First-principles data

1. CH3CH(CH)CH3 adsorbed on Al/Co-terminated CoAl(110): rev-vdW-DF2 (remark: some starts fell apart, so it may be short-lived) shortest bond from adsorbate C to surface Co 1.84 Å, shortest bond from adsorbate C to surface Al 2.48 Å, shortest bond from adsorbate H to surface Co 1.55 Å, C-H bond length within the adsorbate 1.30 Å, longest C-C bond length within the adsorbate 1.54 Å
2. 3-hexyne adsorbed on Co(0001), with a full layer of H in fcc hollows, coverage 1.19 per nm², intact: rev-vdW-DF2 (remark: at best metastable, as a reacted form is lower in r2SCAN+rVV10) shortest bond from adsorbate C to surface Co 1.94 Å